## monoclinic HfO2, H interstitial adjacent to a Ti-on-Hf substitution (H(i)–Ti(Hf)), net magnetization 1 μB (q = 0), 0 μB (q = -1), metastable geometry for q = 0
HISS results
remark: one charge is never the lowest (negative U); a lower electronic state was found; one vibration describes it poorly; the host also self-traps holes; such barriers missed their lab check, and real ones can be far lower
classical barrier for hole capture at charge state -1 (configuration-coordinate diagram): 0.84 eV
Eb (Marcus), hole capture, q = -1: 0.43 eV

## gallium arsenide (GaAs), Ir-on-Ga substitution (IrGa), M_tot = 2 μ_B at q = 0, M_tot = 3 μ_B at q = -1
DFT (r2SCAN) results
remark: the spin is unsure; the carrier changes its orbital on the way; from an extrapolated curve; such barriers missed their lab check, and real ones can be far lower
classical barrier for hole capture at charge state -1 (configuration-coordinate diagram): 0.80 eV

## monoclinic indium gallium zinc oxide (InGaZnO4) (#10), F interstitial adjacent to a Sn-on-Ga substitution (F(i)–Sn(Ga)), ordered-cation model, N↑ − N↓ equivalent to 1 μB at q = +1 and 0 μB at q = 0
DFT (r2SCAN) results
remark: one charge would lose its carrier to a band; such barriers missed their lab check, and real ones can be far lower
ΔEb for electron capture, q = +1 (classical, from potential energy curves along the configuration coordinate): 0.03 eV

## gallium phosphide (GaP), Hg-on-Ga substitution (HgGa), M_tot = 1 μ_B at q = 0, M_tot = 0 μ_B at q = -1
hybrid DFT (HSE06) results
remark: depends on the cell's size; from an extrapolated curve; such barriers missed their lab check, and real ones can be far lower
classical barrier for hole capture at charge state -1 (configuration-coordinate diagram): 0.07 eV

## gallium nitride (GaN), H interstitial adjacent to an O-on-N substitution (H(i)–O(N)), net magnetization 0 μB (q = +2), 1 μB (q = +1), metastable geometry for q = +2
HISS results
remark: one charge is never the lowest (negative U); the pair isn't bound at some charges; such barriers missed their lab check, and real ones can be far lower
classical barrier for hole capture at charge state +1 (configuration-coordinate diagram): 1.59 eV

## tetragonal HfSiO4 (#141), Ge-on-Hf substitution (GeHf), M_tot = 1 μ_B at q = +1, M_tot = 0 μ_B at q = 0
hybrid DFT (HSE06) results
remark: from an extrapolated curve; such barriers missed their lab check, and real ones can be far lower
classical barrier for hole capture at charge state 0 (configuration-coordinate diagram): 0.05 eV
Eb (Marcus), hole capture, q = 0: 0.08 eV

## tetragonal ZrSiO4 (#141), P-on-Si substitution (PSi), net magnetization 1 μB (q = -2), 0 μB (q = -3), metastable geometry for q = -2
DD-r²SCAN results
remark: it has rearranged away from the named sites; one charge is never the lowest (negative U); such barriers missed their lab check, and real ones can be far lower
ΔEb for electron capture, q = -2 (classical, from potential energy curves along the configuration coordinate): 0.01 eV
electron capture barrier from Marcus theory (initial charge state -2): 0.02 eV

## anatase TiO2 (#141), N-on-O substitution (NO), M_tot = 0 μ_B at q = +7, M_tot = 1 μ_B at q = +6
DD-r²SCAN results
remark: it has rearranged away from the named sites; the same atoms are lower as another defect; one charge is never the lowest (negative U); an unsure charge correction; one vibration describes it poorly; the host also self-traps holes; such barriers missed their lab check, and real ones can be far lower
classical barrier for hole capture at charge state +6 (configuration-coordinate diagram): 0.00 eV
Eb (Marcus), hole capture, q = +6: 0.00 eV